First-principles data

At the r2SCAN level, BiMgRb [#129] (at the lattice parameters of KMgBi) shows an incompressibility of 29 GPa.
At the PBE+D3(BJ) level, ReTaSe₃Te [#156] (at a pressure of 1.5 GPa) shows a net magnetization of 0.04 μB per atom.
According to PBE, YLa₅O₉ [#156] (+0.75% isotropic strain within the (112̄0) plane) has a volume of 16.3 Å³/atom.
According to PBEsol, In₃Ag₅Au₄ [#156] has a volume of 17.9 Å³/atom.
According to PBEsol, Hg₆SeTe₅ [#164] has a volume of 26.4 Å³/atom.
At the HSEsol level, a two-dimensional structure of MoCu₂S₄ shows a theoretical electronic band gap of 2.16 eV.
At the LDA level, TaMoS3Te [P3m1] shows an electronic DOS in a window of about ±0.2 eV centered on the Fermi energy of 0.458 states/eV per atom.
According to PBE, KLaCr2O6 [P4/mmm] has a volume of 11.4 Å³/atom.
According to PBEsol, BiHgCa [#189] has a formation energy from the elements of -0.54 eV/atom.
At the r²SCAN+D3(BJ) level, MgSnO₂ [#99] shows an a of 3.815 Å, a lattice parameter c of 4.735 Å, a D_calc of 4.217 g cm⁻³, a mean distance to the closest neighbouring atom of 2.035 Å, a shortest center-to-vertex distance in the Mg coordination polyhedron of 1.984 Å and a largest Mg–ligand distance in the first coordination shell of 1.984 Å.
According to PET-OMAD-S (machine-learned potential), HfZr2N3 [Cmcm] has a volume of 11.6 Å³/atom.
At the PBE level, TaAlN [P4/nmm] shows a formation energy from the elements of -0.58 eV/atom.
According to HSE06@PBE, AlGaIn₂S₅O [#8] (under uniaxial strain of -3.6% in the [010] direction, other dimensions fixed) has a theoretical electronic band gap of 1.29 eV.
According to LDA, Fe₂BiScO₆ [#146] (non-spin-polarized) has a volume of 9.9 Å³/atom.
According to PBEsol, WPbO₅ [#38] (remark: doubtful) has an electron effective mass of 0.26 m0.
At the PBEsol level, a two-dimensional structure of WTe₂ (uniaxial strain ε_xx = +3%, x ∥ shortest lattice vector) shows a direction-averaged hole mass m_h (harmonic mean) of 0.399 m0, a ΔE vs. the undeformed cell of 8.344 meV per atom and a uniaxial membrane stress (negative in compression) of 2.454 N/m.